tetragonal CrAu$_6$In (space group No. 123), neutral Au antisite on the In site (Au$_\text{In}$), pure-element reservoirs, 32-atom supercell / OFR2 (remark: not the ground state; doubtful: it includes the strain energy of another functional's geometry) / defect formation energy: 0.42 eV
hexagonal Zr$_5$Sn$_3$C (space group No. 193), neutral missing Zr atom (v$_\text{Zr}$) (8-fold site), pure-element reservoirs, 36-atom supercell / hybrid DFT (HSE06) (remark: doubtful: it includes the strain energy of another functional's geometry) / defect formation energy: 1.99 eV
trigonal In$_5$Ga$_3$As$_8$ (space group No. 156), neutral missing As atom (v$_\text{As}$) (next to 4 In), pure-element reservoirs, 32-atom supercell / DFT (LDA) (remark: doubtful: it includes the strain energy of another functional's geometry) / defect formation energy: 2.31 eV
orthorhombic Ti$_3$Ga$_5$ (space group No. 47), neutral missing Ga atom (v$_\text{Ga}$) (site 4 of 4), Ga-rich environment, 32 atoms per supercell / r2SCAN+SOC (remark: doubtful: it includes the strain energy of another functional's geometry) / defect formation energy: 1.82 eV
trigonal SrMgPt$_2$Si$_2$ (space group No. 164), neutral missing Sr atom (v$_\text{Sr}$), pure-element reservoirs, 54-atom supercell / OFR2 (remark: doubtful: it includes the strain energy of another functional's geometry) / defect formation energy: 3.84 eV
tetragonal YSc$_6$InN$_8$ (space group No. 123), neutral missing Sc atom (v$_\text{Sc}$) (site 3 of 3), pure-element reservoirs, 32-atom supercell / DFT-PBEsol (remark: doubtful) / defect formation energy: 9.47 eV
Hf3Zr2S6Te4 (space group P1), neutral Te-on-S antisite (site 6 of 6), 30-atom cell, from the pure elements / BEEF-vdW (remark: doubtful: it includes the strain energy of another functional's geometry) / defect formation energy: 1.29 eV
trigonal RuRhCoAl (space group No. 156), neutral interstitial N (N$_\text{i}$), pure-element reservoirs, 36-atom supercell / DFT-PBEsol / defect formation energy: -0.23 eV